Calculated properties

DFT-r2SCAN gives Sr5LuO12 [Pm] (far pair) (remark: doubtful: it includes the strain energy of another functional's geometry) a pair interaction energy E_int (negative values indicate attraction) of -0.776 eV.
MACE-MPA-0 (machine-learned potential) predicts that the Mg-La-Sc compound Mg5La2Sc [I4/mmm] has a formation enthalpy of -0.05 eV per atom.
DFT-HSE06 predicts that the (0 1 0) surface plane of CeY3S6 (cerium yttrium sulfide) [P2_1/m] (5.9 Å thick layer) has a magnetization M of 0.10 μB per atom.
PET-MAD-S 1.6 (machine-learned potential) predicts that the Mg-Rh-Zn compound Mg3RhZn8 [R3m] has a bulk modulus of 81 GPa.
r2SCAN+rVV10 gives a sheet of WSnS4 [Cm] (4 layers) a density of electronic states g(E) within roughly 0.2 eV on either side of the Fermi level of 0.258 states/eV per atom.
r2SCANh gives a neutral Mn vacancy in MnZn2O3 [Cc] (36-atom cell) a computed largest energy gap near the Fermi level of 1.315 eV, a computed gap between the highest occupied and lowest unoccupied levels of 1.315 eV, a total magnetic moment per cell of 3 μ_B and a maximum spin magnetic moment on a single atom of 4.178 μ_B.
HSE12s gives the (0 1 0) surface plane of Mo2Si3C5 [Imm2] (15.3 Å thick layer) a WF of 5.12 eV.
DFT-r2SCAN gives the (0 1 0) surface plane of Sc2CoSi2 (scandium cobalt silicide) [C2/m] (7.8 Å thick layer) a surface energy γ of 2.13 J/m2.
DFT-PBEsol predicts that the (10-10) surface plane of C14 SmOs2 (13.7 Å thick layer) has a computed E_gap of 0.00 eV.
DFT-r2SCAN predicts that the La-Ir-Rh-Hg compound La2IrRh2Hg [C2/m] has a density of electronic states g(E) within roughly 0.4 eV on either side of the Fermi level of 0.634 states/eV per atom and a mixing enthalpy with respect to R-3m La2Rh3Hg and R-3m La2Ir3Hg of -1.783 meV atom⁻¹.
DFT-HSE06 gives the (1 0 1) surface plane of VMo2B2 (vanadium molybdenum boride) [P4/mbm] (6.9 Å thick layer) a WF of 3.85 eV.
WC predicts that a thin film exposing the (10-10) face of Ba-Sr-Ca compound Ba7Sr4Ca (thickness: approx. 12 Å, indexing: ordered cell) has a WF of 0.85 eV.
PET-OMat-S (machine-learned potential) predicts that the He_i^{0} defect in Ir3B2 (iridium boride) [Fdd2] (supercell of 30 atoms, under iridium-rich conditions) has a defect formation enthalpy ΔHf of 3.26 eV.
r2SCAN+D3(BJ) predicts that a sheet of HfPtSe3Te [Cm] (1 layer) (remark: doubtful) has an IP of 4.70 eV.
EV93 predicts that the Ar_i^{0} defect in CsCl2 (cesium chloride) [I4/mmm] (30-atom supercell) has a computed largest energy gap near the Fermi level of 2.545 eV and a computed gap between the highest occupied and lowest unoccupied levels of 2.545 eV.
DFT-PBEsol predicts that Rb4TeSSe4 [Cm] has a bulk modulus of 16 GPa.